Calculated properties

formula	space group	method	result
Co2NbZr	P21/m	r²SCAN	EFG Vzz (Zr) -1.01 ×10²¹ V/m²; η of the EFG at Zr 0.35; abs(CQ) for Zr 4.32 MHz; highest Zr NQR frequency 1.27 MHz; EFG Vzz (Nb) -3.36 ×10²¹ V/m²; η of the EFG at Nb 0.48
VNi6Al	P4/mmm	r²SCAN	EFG Vzz (V) 0.91 ×10²¹ V/m²; η of the EFG at V 0.00; abs(CQ) for V 1.14 MHz; highest V NQR frequency 0.245 MHz; EFG Vzz (Al) 0.04 ×10²¹ V/m²; η of the EFG at Al 0.00
BaRuIn2Ga	P4/mmm	r²SCAN	EFG Vzz (Ba) -0.76 ×10²¹ V/m²; η of the EFG at Ba 0.00; abs(CQ) for Ba 4.34 MHz; highest Ba NQR frequency 2.17 MHz; EFG Vzz (Ru) -0.43 ×10²¹ V/m²; η of the EFG at Ru 0.00
Br10NiY6	P-1	r²SCAN+rVV10	EFG Vzz (Ni) -1.17 ×10²¹ V/m²; η of the EFG at Ni 0.60; abs(CQ) for Ni 4.57 MHz; highest Ni NQR frequency 2.41 MHz
HfI6Tl2	R-3	r²SCAN+rVV10	EFG Vzz (Tl) 4.46 ×10²¹ V/m²; η of the EFG at Tl 0.00; EFG Vzz (Hf) 1.18 ×10²¹ V/m²; η of the EFG at Hf 0.00; abs(CQ) for Hf 95.8 MHz; highest Hf NQR frequency 20.5 MHz
orthorhombic F3Gd	-	r²SCAN	EFG Vzz (Gd) 13.4 ×10²¹ V/m²; η of the EFG at Gd 0.39; abs(CQ) for Gd 411 MHz; highest Gd NQR frequency 210 MHz
CeRh	Cmcm	r²SCAN	EFG Vzz (Rh) -13.5 ×10²¹ V/m²; η of the EFG at Rh 0.36
O6Sb2TiZn	P1	r²SCAN	EFG Vzz (Zn) -4.07 ×10²¹ V/m²; η of the EFG at Zn 0.56; abs(CQ) for Zn 12.0 MHz; highest Zn NQR frequency 3.41 MHz; EFG Vzz (Ti) 3.85 ×10²¹ V/m²; η of the EFG at Ti 0.81
RaRhF5	Immm	r²SCAN	EFG Vzz (Ra) -11.5 ×10²¹ V/m²; η of the EFG at Ra 0.88; EFG Vzz (Rh) 16.3 ×10²¹ V/m²; η of the EFG at Rh 0.81
Bi3Cl4O4Y	Pmm2	r²SCAN+rVV10	EFG Vzz (Y) 5.45 ×10²¹ V/m²; η of the EFG at Y 0.28
RhPd2Al4	Cmmm	r²SCAN	EFG Vzz (Pd) 5.05 ×10²¹ V/m²; η of the EFG at Pd 0.39; abs(CQ) for Pd 80.5 MHz; highest Pd NQR frequency 23.5 MHz
Ba5FSb3	I4/mcm	r²SCAN+rVV10	EFG Vzz (F) 0.049 ×10²¹ V/m²; η of the EFG at F 0.00
C12H9BrCl3NO	P-1	r²SCAN+rVV10	EFG Vzz (O) 14.7 ×10²¹ V/m²; η of the EFG at O 0.61; abs(CQ) for O 9.08 MHz; highest O NQR frequency 2.56 MHz; EFG Vzz (N) -7.78 ×10²¹ V/m²; η of the EFG at N 0.28
YPt4CuAl2	R-3m	r²SCAN	EFG Vzz (Al) 2.34 ×10²¹ V/m²; η of the EFG at Al 0.00; abs(CQ) for Al 8.29 MHz; highest Al NQR frequency 2.49 MHz
Ba2CuNi4Si4	C2/m	r²SCAN	EFG Vzz (Ba) -7.97 ×10²¹ V/m²; η of the EFG at Ba 0.36; abs(CQ) for Ba 45.5 MHz; highest Ba NQR frequency 23.2 MHz; EFG Vzz (Cu) -2.76 ×10²¹ V/m²; η of the EFG at Cu 0.81
CaGaIrZn	C2/m	r²SCAN	EFG Vzz (Ca) 2.85 ×10²¹ V/m²; η of the EFG at Ca 0.92; abs(CQ) for Ca 2.82 MHz; highest Ca NQR frequency 0.549 MHz; EFG Vzz (Zn) 8.75 ×10²¹ V/m²; η of the EFG at Zn 0.49
F5Rb2Sb	Cmcm	r²SCAN	EFG Vzz (Sb) -30.8 ×10²¹ V/m²; η of the EFG at Sb 0.08; abs(CQ) for Sb 404 MHz; highest Sb NQR frequency 121 MHz
NiSbY	P63mc	r²SCAN	EFG Vzz (Y) 0.90 ×10²¹ V/m²; η of the EFG at Y 0.00; EFG Vzz (Ni) -0.31 ×10²¹ V/m²; η of the EFG at Ni 0.00; abs(CQ) for Ni 1.23 MHz; highest Ni NQR frequency 0.614 MHz
C24H24N4O4Si	P-1	r²SCAN+rVV10	EFG Vzz (Si) 1.21 ×10²¹ V/m²; η of the EFG at Si 0.64
Ga2Ni4V3	P-3m1	r²SCAN	EFG Vzz (Ga) -2.04 ×10²¹ V/m²; η of the EFG at Ga 0.00; abs(CQ) for Ga 8.45 MHz; highest Ga NQR frequency 4.23 MHz
Ge2LaTaTi	I-4m2	r²SCAN	EFG Vzz (La) -9.93 ×10²¹ V/m²; η of the EFG at La 0.00; abs(CQ) for La 49.5 MHz; highest La NQR frequency 10.6 MHz; EFG Vzz (Ti) 2.92 ×10²¹ V/m²; η of the EFG at Ti 0.00
HfPbS6U	P-31c	r²SCAN+rVV10	EFG Vzz (S) 2.74 ×10²¹ V/m²; η of the EFG at S 0.36; abs(CQ) for S 4.59 MHz; highest S NQR frequency 2.34 MHz
ordered Cs0.5Rb0.5InI4	R-3	r²SCAN+rVV10	EFG Vzz (Cs) -3.28 ×10²¹ V/m²; η of the EFG at Cs 0.00; abs(CQ) for Cs 0.272 MHz; highest Cs NQR frequency 0.058 MHz; EFG Vzz (Rb) 0.065 ×10²¹ V/m²; η of the EFG at Rb 0.00
AgGa2LaZn	I-4m2	r²SCAN	EFG Vzz (La) 6.10 ×10²¹ V/m²; η of the EFG at La 0.00; abs(CQ) for La 30.4 MHz; highest La NQR frequency 6.51 MHz; EFG Vzz (Ag) -3.35 ×10²¹ V/m²; η of the EFG at Ag 0.00